Simulation summary

At the VASP (RPBE) level, platinum on the (0001) face of osmium (temperature 160 °C, pressure 10000 Pa) shows an energy change of the most favourable swap with the second atomic layer of 0.92 eV, an activation energy of the reaction between O and H atoms of 0.98 eV, an energy barrier for the OH + H reaction of 0.69 eV and a log10 of the cleaning time in s of -2.05.

According to RPBE, platinum on the (0001) face of ruthenium (temperature 25 °C, pressure 100 Pa) has an energy change of the most favourable swap with the second atomic layer of 0.93 eV and an energy barrier for the OH + H reaction of 0.31 eV.

According to VASP (RPBE), a slab of platinum on iridium on ruthenium (0001) strained by −1.5% and held at 10 Pa and 25 °C has an energy change of the most favourable swap with the second atomic layer of 0.56 eV, an activation energy of the reaction between O and H atoms of 0.98 eV, an energy barrier for the OH + H reaction of 0.48 eV and a log10 of the cleaning time in s of 4.80.

According to RPBE, Os(0001) at +0.5% strain, 230 °C, 10000 Pa has an energy change of the most favourable swap with the second atomic layer of 0.00 eV, an activation energy of the reaction between O and H atoms of 1.68 eV and an energy barrier for the OH + H reaction of 0.82 eV.

At the RPBE level, Pt/Rh(111) (ε = +1%, T = 150 °C, p = 10000 Pa) shows an energy change of the most favourable swap with the second atomic layer of 0.43 eV, an activation energy of the reaction between O and H atoms of 0.86 eV and an energy barrier for the OH + H reaction of 0.23 eV.

According to VASP (RPBE), the Pt3Au/Re(0001) slab strained by −0.5% and held at 180 °C has an energy change of the most favourable swap with the second atomic layer of 0.73 eV, an atop M–CO stretch frequency of 434 cm⁻¹ and a stretching frequency ν(C–O) for top-site CO of 2062 cm⁻¹.

At the RPBE level, Os3Pd on the Os(0001) substrate at a temperature of 350 °C and a pressure of 100 Pa shows an energy change of the most favourable swap with the second atomic layer of 1.25 eV and an energy barrier for the OH + H reaction of 1.07 eV.

At the RPBE level, the Cu3Pt/Re(0001) slab strained by −0.2% and held at 190 °C shows an energy change of the most favourable swap with the second atomic layer of 0.43 eV.

At the DFT code (PBE) level, Cu(111) at 100 °C and 10000 Pa shows an energy change of the most favourable swap with the second atomic layer of 0.00 eV, an activation energy of the reaction between O and H atoms of 1.13 eV and a log10 of the cleaning time in s of 1.56.

According to RPBE, the +1% strained Pt3Sn/Ru(0001) surface at 700 Pa and 160 °C has an energy change of the most favourable swap with the second atomic layer of 1.16 eV, an activation energy of the reaction between O and H atoms of 0.53 eV and an energy barrier for the OH + H reaction of 0.43 eV.

At the RPBE level, the Ir overlayer on Re/Ru(0001) held at 100 Pa and 150 °C shows an energy change of the most favourable swap with the second atomic layer of 0.34 eV and an energy barrier for the OH + H reaction of 0.51 eV.

According to VASP (RPBE), the −1% strained Ru3Pd/Ru(0001) surface at 10 Pa and 25 °C has an energy change of the most favourable swap with the second atomic layer of 1.20 eV, an activation energy of the reaction between O and H atoms of 1.46 eV, an energy barrier for the OH + H reaction of 1.16 eV and a log10 of the cleaning time in s of 10.0.

According to our DFT code (PBE), Pt(111) with a lattice strain of −2% (180 °C, 100 Pa) has an energy change of the most favourable swap with the second atomic layer of 0.00 eV, an activation energy of the reaction between O and H atoms of 0.97 eV, an energy barrier for the OH + H reaction of 0.22 eV and a log10 of the cleaning time in s of -2.23.

According to our DFT code (PBE), the −1% strained Cu3Ga/Ir(111) surface at 10000 Pa and 150 °C has an energy change of the most favourable swap with the second atomic layer of 0.64 eV, an activation energy of the reaction between O and H atoms of 1.20 eV and a log10 of the cleaning time in s of 0.94.

At the RPBE level, a stack of Pt3Sn on rhenium on iridium (111) at T = 150 °C shows an energy change of the most favourable swap with the second atomic layer of 1.61 eV.

According to RPBE, the Os overlayer on Ni/Rh(111) held at 10000 Pa and 85 °C has an energy change of the most favourable swap with the second atomic layer of -0.24 eV, an activation energy of the reaction between O and H atoms of 1.59 eV and an energy barrier for the OH + H reaction of 0.92 eV.

At the RPBE level, the Ir3Pt overlayer on Ir(111) shows an energy change of the most favourable swap with the second atomic layer of 0.74 eV, an OH adsorption energy relative to the scaling line of 0.18 eV and a dissolution potential (E_diss) of 1.16 V.

According to our DFT code (PBE), the −1% strained Ru3Au/Ru(0001) surface at 100 Pa and 150 °C has an energy change of the most favourable swap with the second atomic layer of 2.07 eV, an energy barrier for the OH + H reaction of 1.19 eV and a log10 of the cleaning time in s of 5.30.

At the DFT code (PBE) level, Pt/Ir/Pt(111) (ε = +1%) shows an energy change of the most favourable swap with the second atomic layer of 0.31 eV, an oxygen reduction overpotential of 0.816 V, a η_HER of 0.27 V and a dissolution potential (E_diss) of 1.38 V.

At the RPBE level, Pd3Zn/Ru(0001) at +1% strain, 285 °C shows an energy change of the most favourable swap with the second atomic layer of 1.81 eV and an E_ads(CO) of -1.19 eV.

According to our DFT code (PBE), Cu3Pd on the Cu(111) substrate at a temperature of 120 °C and a pressure of 100 Pa has an energy change of the most favourable swap with the second atomic layer of 0.08 eV, an activation energy of the reaction between O and H atoms of 0.87 eV, an energy barrier for the OH + H reaction of 0.75 eV and a log10 of the cleaning time in s of -0.79.

According to our DFT code (PBE), Os/Ru(0001) (ε = +1.5%, T = 275 °C, p = 10000 Pa) has an energy change of the most favourable swap with the second atomic layer of -0.27 eV, an activation energy of the reaction between O and H atoms of 1.59 eV, an energy barrier for the OH + H reaction of 0.84 eV and a log10 of the cleaning time in s of 1.28.

At the RPBE level, Ir3Sn/Ir(111) at +1% strain, 150 °C shows an energy change of the most favourable swap with the second atomic layer of 1.68 eV and an E_ads(CO) of -1.45 eV.

At the VASP (RPBE) level, Au3Pd/Pd/Re(0001), 150 °C shows an energy change of the most favourable swap with the second atomic layer of 0.71 eV, an E_ads(CO) of -0.704 eV, an atop M–CO stretch frequency of 378 cm⁻¹ and a stretching frequency ν(C–O) for top-site CO of 2070 cm⁻¹.